Calculated properties

Ta2Nb6B (Cmcm), (101) slab by r2SCAN → vacuum work function 4.56 eV
K2NaMoO3F3 (R3), gap: G0W0 by the Bethe-Salpeter equation (on r2SCAN's bands) → S1 exciton binding energy (BSE) 3.267 eV, E(first bright exciton) − E(S1) 1486 meV, energy of the first non-dark singlet exciton relative to the lowest singlet 255 meV, first bright exciton's total oscillator strength 0.44 per nm³, oscillator strength of the first bright exciton along its strongest polarization direction 0.7 per nm³, singlet–triplet energy gap ΔEST 517.5 meV
Y2Pd2O7 (Fd-3m) by r2SCAN → formation energy -2.15 eV per atom
AlTeBr (Pbca) by HSE06+D3 → theoretical energy gap 3.39 eV
AgIr3O8 (C2/m), (201) slab by r2SCAN → vacuum work function 6.54 eV
CaGa2Ge2As2 (R-3m) by HSE06 → theoretical Eg (direct) 0.59 eV
MgAl3ZrN5 (R3m) by r2SCAN → atomic volume 11.0 Å³ per atom
Re3CoOs (Cmcm), gap: HSE06, wavelength: 365, period: 100, width: 30, height: 150 by Meep, on r2SCAN → wire-grid polarizer extinction ratio at 365 nm 45.2 dB, wire-grid polarizer transmittance at 365 nm 62 %
ZnNi2O4 (I41/amd) by r2SCAN+U → G 69 GPa, elastic modulus 184 GPa
Hg2Mo2O7 (P-1) by PBEsol → formation energy -1.50 eV per atom
Ti8C3N4 (C2/m) by r2SCAN with the coupling to phonons → electronic heat capacity coefficient γel (r2SCAN functional) 11.76 mJ/(mol K²)
ZnAl2SnSb4 (P-42m) by r2SCAN → magnetic moment per atom 0.00 μB per atom
TiBe2C2 (P-3m1), at: M by r2SCAN, harmonic → min ω_opt(Γ) (r2SCAN, < 0 if imaginary) 297 cm⁻¹, highest zone-centre mode frequency from r²SCAN, neglecting LO–TO splitting 759 cm⁻¹, minimum r2SCAN phonon frequency at cell-doubling zone-boundary points (negative if imaginary) 179 cm⁻¹, max. imag. phonon freq. (r2SCAN, listed as negative, 0 if none) 0 cm⁻¹, r²SCAN maximum phonon frequency ω_max 811 cm⁻¹, r²SCAN mean phonon frequency 544 cm⁻¹
ordered Mg0.4Hg0.2Zn0.4Se (I-4m2) by DD-r2SCANH with spin-orbit coupling → theoretical energy gap 2.23 eV
PON (P212121) by HSE06 → theoretical energy gap 6.84 eV
LiAgTe (F-43m) by r2SCAN+rVV10 → formation energy -0.60 eV per atom
LaFeSi3 (I4mm) by r2SCAN → bulk modulus B 116 GPa
MgCr2O4 (Fd-3m), temperature: 300 by Boltzmann equation in r2SCAN+U (remark: without scattering by spins) → orientation-averaged phonon thermal conductivity at T = 300 K from r²SCAN+U Boltzmann transport calculations 58.14 W/m-K, lattice thermal conductivity along the least conductive direction at 300 K (r2SCAN+U) 58.1 W/m-K, lattice thermal conductivity anisotropy κ_max/κ_min at 300 K (r2SCAN+U, BTE) 1.00
NaInGeSe4 (I-4) by r2SCAN+rVV10 → formation energy -0.70 eV per atom
Cu2Hg2AsI3 (P-4m2), temperature: 600 by PET-OMat, anharmonic (SCPH), on a structure that the potential relaxed and DFT didn't → MLIP-based SCPH lowest static phonon frequency of the superlattice at 600 K 3 cm⁻¹, static frequency of the softest cell-doubling mode at 600 K (SCPH, machine-learned potential) 3 cm⁻¹, static frequency of the lowest Γ-point optical phonon at 600 K from SCPH with a machine-learned potential 20 cm⁻¹, lowest static optical phonon frequency at Γ, if that mode is polar (SCPH, ML potential, 600 K) 20 cm⁻¹, σ^A (600 K, SCPH, MLIP, incl. zero-point motion) 0.58, volume at 600 K from SCPH with a machine-learned potential 33.06 Å³ per atom
WO3 (P63) by r2SCAN+U → magnetic moment per atom 0.00 μB per atom
PdF2-type NiF2 (Pa-3) by r2SCAN → bulk modulus B 142 GPa; vs measured: NiF2 (P42/mnm): bulk modulus 119 GPa
AlTiBO5 (Pnma), temperature: 300 by Boltzmann equation in PET-MAD, on a structure that the potential relaxed and DFT didn't → average phonon thermal conductivity at 300 K from Boltzmann transport with an ML potential 3.28 W/m-K, κph at 300 K along the most thermally conductive direction, from the BTE using a machine learning potential (MLP) 5.75 W/m-K, lattice contribution to the thermal conductivity at 300 K, minimized over direction (Boltzmann equation, ML interatomic potential) 1.77 W/m-K, max-to-min anisotropy ratio of the phonon thermal conductivity at 300 K from BTE calculations with a machine-learned force field 3.25, directionally averaged lattice thermal conductivity κL of the isotopically pure crystal at 300 K from the phonon BTE with an ML potential 3.31 W/m-K, MLIP-predicted mean relative line width of the phonon modes at 300 K from the Peierls-Boltzmann equation 5.40 %
Ga3Si6P3N16 (P1), (01-1) slab by r2SCAN (remark: may be polar) → E_surf 2.49 J m-2
Mg4Te3S (P3m1) by r2SCAN+rVV10 → low-frequency dielectric constant 7.4
LiCrO2 (Pnma) by r2SCAN → G 110 GPa, elastic modulus 270 GPa
marcasite-type RuAs2 (Pnnm) by perturbation theory (r2SCAN) → high-frequency dielectric constant ε∞ used in the AMSET calculation 19.8
Cd4Sb3As (P21), temperature: 300 by r2SCAN+rVV10 → κL along c at 300 K (r2SCAN-BTE) 0.83 W/m-K
Li2BeSnTe4 (I-42m) by Meep, on r2SCAN+rVV10 with the gap of HSE06 → wire-grid polarizer extinction ratio at 248 nm 40.8 dB, wire-grid polarizer transmittance at 248 nm 41 %
TaNbC2 (R-3m) by Eliashberg theory (on r2SCAN's linear response, with PBEsol's spin-orbit correction) → ξ0 (clean limit, r2SCAN + any SOC correction) 44 nm, λ⟨ω²⟩ (r2SCAN, with any SOC correction) 1264 meV², ω_log (r2SCAN, with any SOC correction) 22.9 meV
Ba3LaPd3Si20 (Pm-3n) by r2SCAN → atomic volume 20.5 Å³ per atom
Ca4TlPb3 (I4/mmm) by r2SCAN → width of the spectral range with hyperbolic behavior 0.00 eV, CIE 1976 a,b chroma 23, L* 83, a* (+ red, − green) 2, yellowness (b*) 23, smallest principal plasma frequency ħω_p 3.76 eV